Simulation summary

Compound & Symmetry & Theory & u_rms(Nd) along a at 298 K [angstrom] & rms displacement u_rms of Nd along [010] at T = 298 K [angstrom] & rms vibrational amplitude of neodymium in the c direction at 298 K [angstrom] & u_rms(Cu) along a at 298 K [angstrom] & rms displacement u_rms of Cu along [010] at T = 298 K [angstrom] & rms vibrational amplitude of copper in the c direction at 298 K [angstrom] \\
\hline
neodymium copper oxide Nd4Cu2O7 & C2/m & r2SCAN & 0.072 & 0.069 & 0.074 & 0.102 & 0.088 & 0.097 \\